Calculated properties

Within HSE06, Sc_Al-Mg_Al in w-aluminum nitride (charge 0, spin 1/2, about Cs symmetry, nucleus: Al with 4 N at 1.87 to 1.90 Å, 1.9 Å from the atom with the most spin) is found to have a ²⁷Al quadrupolar coupling constant of 5.44 MHz, a quadrupolar asymmetry parameter ηQ of 0.57, a Voronoi atomic spin population ρ of -0.006 electrons, a Ns↑ − Ns↓ in the atom's PAW sphere of -0.003 electrons, a p-projected spin magnetization within the atom's PAW sphere of -0.005 electrons and a d-orbital spin population in the atom's PAW sphere of 0.002 electrons.